Computed values

Q: What does LDA give for the (100) surface of HfZrZn4 (space group Immm) (6.4 Å film)?
A: The work function is 4.6 eV.

Q: What does PBEsol give for a Mg4PdAl(100) slab (space group I422) (10.1-Å-thick slab)?
A: The work function is 3.6 eV.

Q: What does r2SCAN give for a LaNi2BiAs(100) slab (space group P4/nmm) (8.8-Å-thick slab) (remark: doubtful: the cells may differ in a second way, such as a distortion that only some of them made, so their differences needn't come from the stated change)?
A: The work function is 4.0 eV.

Task: estimate the r²SCAN+rVV10+SOC result for a BaRh2Sb(11-20) slab (space group R-3m) (6.7-Å-thick slab).
Answer: work function 3.5 eV

Q: What does HISS+SOC give for the (101) surface of Zr4NiCu (space group P4/mcc) (8.0 Å film)?
A: The work function is 3.5 eV.

Q: What does HSE06 give for the (101) surface of Mg5Pt3 (space group I4/mcm) (9.4 Å film)?
A: The work function is 3.6 eV.

Task: estimate the PBEsol result for a Co3PdNi2(11-20) slab (space group P-6m2) (3.8-Å-thick slab).
Answer: work function 4.7 eV

Q: What does PBEsol give for a V2Se3(010) slab (space group P21/m) (9.8-Å-thick slab)?
A: The work function is 4.9 eV.

Task: estimate the rev-vdW-DF2 result for a V2RhGa(100) slab (space group I4/mmm) (10.3-Å-thick slab).
Answer: work function 4.8 eV

Q: What does r2SCAN give for a Fe3RhCo2(110) slab (space group P4/mmm) (8.1-Å-thick slab)?
A: The work function is 4.9 eV.

Q: What does LDA give for the (110) surface of Ru2IrCuAl2 (space group P4/mmm) (8.4 Å film)?
A: The work function is 5.0 eV.

Task: estimate the HSE06 result for a V3Ru4Zn(11-20) slab (space group R-3m) (4.2-Å-thick slab).
Answer: work function 4.7 eV

Q: What does PBEsol give for a TaFe4Al3(110) slab (space group P4/mmm) (10.3-Å-thick slab)?
A: The work function is 4.7 eV.

Q: What does MS0 give for a neutral Sb-on-Se antisite in a sheet of SbSe2 (48-atom cell) (remark: doubtful)?
A: The work function is 5.3 eV.

Task: estimate the PBEsol result for the (110) surface of Hf2CuGe (space group P21/m) (9.0 Å film).
Answer: work function 4.8 eV

Task: estimate the GAM result for a VHf2NbC4(010) slab (space group C2/m) (6.3-Å-thick slab).
Answer: work function 3.6 eV